DFT results

## AgPS in Pnma
r²SCAN+SOC results
remark: The undoped crystal's own electrons and holes change the coefficient by 10 μV/K or more up to 10¹⁹ per cm³ at 600 K and up to 10²⁰ at 900 K, and the second set's often at heavier doping and lower temperature too. Those values, of which some even have their sign reversed, hang on the gap, and on giving electrons and holes the same relaxation time. r2SCAN usually makes a gap too narrow. HSE06 gives these bands a gap of 0.89 eV
intrinsic carrier conc. (T = 300 K): 3.3e+16 cm⁻³
intrinsic carrier conc. (T = 600 K): 2.8e+18 cm⁻³
intrinsic carrier conc. (T = 900 K): 1.6e+19 cm⁻³

## Sb$_{2}$YbZn$_{2}$ in P-3m1
r²SCAN+SOC results
remark: The undoped crystal's own electrons and holes change the coefficient by 10 μV/K or more up to 10²¹ per cm³ at 300 K, up to 10²¹ at 600 K and up to 10²¹ at 900 K, and the second set's often at heavier doping and lower temperature too. Those values, of which some even have their sign reversed, hang on the overlap, and on giving electrons and holes the same relaxation time. r2SCAN can close a real gap
intrinsic carrier conc. (T = 300 K): 7e+20 cm⁻³
intrinsic carrier conc. (T = 600 K): 1.1e+21 cm⁻³
intrinsic carrier conc. (T = 900 K): 1.6e+21 cm⁻³